DFT results

At the r²SCAN+rVV10 level, YCs2BiSeS3 in Pm shows an orientationally averaged effective hole mass (harmonic average) of 0.497 m_e. According to r2SCAN meta-GGA, LiBa2AgAs2 in P-6m2 has an orientationally averaged effective hole mass (harmonic average) of 0.137 m_e. According to MVS, Y2SSe2 in Immm has an orientationally averaged effective hole mass (harmonic average) of 0.475 m_e. At the r²SCAN+D3(BJ)-ATM level, Ba2AlTaO6 in Fm-3m (remark: doubtful) shows an orientationally averaged effective hole mass (harmonic average) of 1.226 m_e.